DFT results

RbCr3S3 (P63/m) by r²SCAN → rms atomic displacement of rubidium per Cartesian direction at 298 K 0.156 angstrom, rms atomic displacement of chromium per Cartesian direction at 298 K 0.101 angstrom, rms atomic displacement of sulfur per Cartesian direction at 298 K 0.106 angstrom
BaSrMgAsP (Cmc21) by r²SCAN+rVV10 → rms atomic displacement of barium per Cartesian direction at 298 K 0.110 angstrom, rms atomic displacement of strontium per Cartesian direction at 298 K 0.100 angstrom, rms atomic displacement of magnesium per Cartesian direction at 298 K 0.103 angstrom, rms atomic displacement of arsenic per Cartesian direction at 298 K 0.092 angstrom, rms atomic displacement of phosphorus per Cartesian direction at 298 K 0.101 angstrom
BaGa2Ge2O8 (P2_1/c) by r²SCAN → rms atomic displacement of barium per Cartesian direction at 298 K 0.098 angstrom, rms atomic displacement of gallium per Cartesian direction at 298 K 0.085 angstrom, rms atomic displacement of germanium per Cartesian direction at 298 K 0.082 angstrom, rms atomic displacement of oxygen per Cartesian direction at 298 K 0.113 angstrom
SmRh4B4 (P4_2/nmc) by r²SCAN → rms atomic displacement of samarium per Cartesian direction at 298 K 0.069 angstrom, rms atomic displacement of rhodium per Cartesian direction at 298 K 0.066 angstrom, rms atomic displacement of boron per Cartesian direction at 298 K 0.082 angstrom
KPdPS4 (P4_2/mnm) by r²SCAN+rVV10 → rms atomic displacement of potassium per Cartesian direction at 298 K 0.203 angstrom, rms atomic displacement of palladium per Cartesian direction at 298 K 0.156 angstrom, rms atomic displacement of phosphorus per Cartesian direction at 298 K 0.162 angstrom, rms atomic displacement of sulfur per Cartesian direction at 298 K 0.177 angstrom
BiTiSbO6 (P312) by r²SCAN → rms atomic displacement of bismuth per Cartesian direction at 298 K 0.089 angstrom, rms atomic displacement of titanium per Cartesian direction at 298 K 0.077 angstrom, rms atomic displacement of antimony per Cartesian direction at 298 K 0.064 angstrom, rms atomic displacement of oxygen per Cartesian direction at 298 K 0.085 angstrom
cubic scandium sesquioxide by r²SCAN → rms atomic displacement of scandium per Cartesian direction at 298 K 0.061 angstrom, rms atomic displacement of oxygen per Cartesian direction at 298 K 0.069 angstrom
ZnIr2Te4 (Fd-3m) by r²SCAN+rVV10 → rms atomic displacement of zinc per Cartesian direction at 298 K 0.100 angstrom, rms atomic displacement of iridium per Cartesian direction at 298 K 0.067 angstrom, rms atomic displacement of tellurium per Cartesian direction at 298 K 0.073 angstrom
BiScO4 (Cmmm) by r²SCAN → rms atomic displacement of bismuth per Cartesian direction at 298 K 0.060 angstrom, rms atomic displacement of scandium per Cartesian direction at 298 K 0.068 angstrom, rms atomic displacement of oxygen per Cartesian direction at 298 K 0.083 angstrom
InAl7N8 (Cm) by r²SCAN → rms atomic displacement of indium per Cartesian direction at 298 K 0.059 angstrom, rms atomic displacement of aluminum per Cartesian direction at 298 K 0.057 angstrom, rms atomic displacement of nitrogen per Cartesian direction at 298 K 0.060 angstrom
BiNiO(AsO4) (P-1) by r²SCAN+U → rms atomic displacement of bismuth per Cartesian direction at 298 K 0.081 angstrom, rms atomic displacement of nickel per Cartesian direction at 298 K 0.077 angstrom, rms atomic displacement of arsenic per Cartesian direction at 298 K 0.071 angstrom, rms atomic displacement of oxygen per Cartesian direction at 298 K 0.093 angstrom
Zr2Fe3Ge (P6_3/mmc) by r²SCAN → rms atomic displacement of zirconium per Cartesian direction at 298 K 0.066 angstrom, rms atomic displacement of iron per Cartesian direction at 298 K 0.064 angstrom, rms atomic displacement of germanium per Cartesian direction at 298 K 0.066 angstrom
stannite-type Cu2CoSiS4 by r²SCAN → rms atomic displacement of copper per Cartesian direction at 298 K 0.113 angstrom, rms atomic displacement of cobalt per Cartesian direction at 298 K 0.094 angstrom, rms atomic displacement of silicon per Cartesian direction at 298 K 0.081 angstrom, rms atomic displacement of sulfur per Cartesian direction at 298 K 0.087 angstrom
1T-rhodium ditelluride (P-3m1) by r²SCAN+rVV10 → rms atomic displacement of rhodium per Cartesian direction at 298 K 0.093 angstrom, rms atomic displacement of tellurium per Cartesian direction at 298 K 0.097 angstrom
Zn2Al2S5 (P21) by r²SCAN → rms atomic displacement of zinc per Cartesian direction at 298 K 0.108 angstrom, rms atomic displacement of aluminum per Cartesian direction at 298 K 0.093 angstrom, rms atomic displacement of sulfur per Cartesian direction at 298 K 0.096 angstrom
Yb2AlSi2 (P4/mbm) by r²SCAN → rms atomic displacement of ytterbium per Cartesian direction at 298 K 0.075 angstrom, rms atomic displacement of aluminum per Cartesian direction at 298 K 0.093 angstrom, rms atomic displacement of silicon per Cartesian direction at 298 K 0.077 angstrom